Q: What does DFT-r2SCAN give for an O atom (bonded to 2 In, 1 Ga and 1 Zn; 1.92 Å from the defect) at interstitial H (charge +1; as a hydroxyl; nearest metals Zn at 2.3 Å, Zn at 2.4 Å, In at 2.6 Å, Zn at 2.7 Å and Ga at 2.9 Å) in low-density amorphous structure of InGaZnO₄ at 4.75 grams per cubic centimetre (remark: such values missed their lab check; a learned potential made the glass)?
A: The quadrupole coupling C_Q of ¹⁷O is 3.31 MHz and the field-gradient asymmetry η is 0.63.

Q: What does ωB97M-V/SMD//B3LYP-D4 give for the intermediate in the aqueous cleavage of the Si-O bond of Si(OH)3-OAl(OH)2(H2O) (a cluster model of a silicate of Al) by OH⁻ (3 further explicit waters, etchant at 1 mol/L, associative path; at this point: adduct)?
A: The Si-O Wiberg bond order (bond to the leaving group) is 0.38, the intrinsic atomic orbital charge on the central Si is 1.88 e and the intrinsic atomic orbital charge on the leaving O is -0.88 e.

Q: What does r²SCAN on HSE06 geometries give for a vanadium dopant on a Zn site in wurtzite zinc oxide (charge +2, spin 1/2, about Cs symmetry, nucleus: V with 4 O at 1.80 to 1.82 Å, part of the defect and with the most spin) (remark: transition-metal guests' couplings missed their lab check; the orbital term is left out, and may be large)?
A: The axial ⁵¹V hyperfine coupling b (A∥ = a + 2b) is -97.4 MHz.

Q: What does binary-encounter-Bethe (BEB) theory on Hartree-Fock orbitals with an ωB97M-V threshold give for gaseous Hf(OMe)4(OH2) (name: aquatetramethoxohafnium) (remark: not checked against measurements; Hartree-Fock's electronic state may differ from DFT's)?
A: The electron-impact ionization rate coefficient (Maxwellian electrons, kT = 2 eV) is 4e-16 m³/s, the electron-impact ionization rate coefficient (Maxwellian electrons, kT = 3 eV) is 3.4e-15 m³/s, the electron-impact ionization rate coefficient (Maxwellian electrons, kT = 5 eV) is 2.4e-14 m³/s and the electron-impact ionization rate coefficient (Maxwellian electrons, kT = 10 eV) is 1.4e-13 m³/s.